First-principles data

Ag2CuSn in Pmn21, at 5 GPa; GGA-PBEsol; cell volume per atom 16.1 Å3/atom
Sc2RuFeO6 in C2/m; GGA-PBEsol; net magnetic moment μ 0.34 μB per atom
K3NaTe2O6 in P-3, -3.6% biaxial strain in the (0001) plane; HSE; theoretical direct band gap 5.018 eV
Pu2C3-type dilanthanum tricarbide, -1.6% biaxial strain in the (001) plane; GGA-PBE; D_calc 6.206 g/cm3; average nearest-neighbor distance 1.862 angstrom; distance from lanthanum to the closest atom in its first coordination shell 2.664 angstrom; first-shell La bond distance (max.) 3.034 angstrom; lattice strain perpendicular to the (001) planes 1.054 % [lab value: unstrained La2C3 (Pu2C3 type, I-43d): density 6.07 g/cm³ (X-ray)]